Calculated properties

Within HSE06 hybrid DFT, ordered Cs0.5K0.5ZnSb0.75P0.25 [Cm, monoclinic] (under uniaxial strain of +0.8% in the [001] direction) is found to have a lattice parameter a of 23.92 Å, a unit-cell edge length b of 4.450 Å, a cell length c of 7.793 Å, a ρ_calc of 4.242 g/cm³, an average nearest-neighbor distance of 2.935 Å and a shortest Cs–neighbor distance in the first coordination shell of 3.840 Å. Within r²SCAN+rVV10, Cl6Na2Os [R-3, rhombohedral] (biaxial ε∥ = -0.5%, (0001) plane) (remark: doubtful) is found to have a lattice parameter a of 6.639 Å and a cell length c of 16.48 Å. Within r2SCAN meta-GGA, Au3Cu4Si [P4/mmm, tetragonal] (under an applied pressure of 6 GPa) is found to have a lattice parameter a of 2.768 Å, a cell length c of 14.18 Å, a ρ_calc of 13.34 g/cm³, an average nearest-neighbor distance of 2.601 Å, a shortest Cu–neighbor distance in the first coordination shell of 2.478 Å and a d_max from Cu to its first coordination shell of 3.041 Å. Within r2SCAN meta-GGA, C3MoTaTi2 [P-1, triclinic] (biaxial ε∥ = -1%, (010) plane) is found to have a lattice parameter a of 5.275 Å, a unit-cell edge length b of 6.159 Å, a cell length c of 6.094 Å, a ρ_calc of 8.358 g/cm³, an average nearest-neighbor distance of 2.100 Å and a shortest C–neighbor distance in the first coordination shell of 2.080 Å.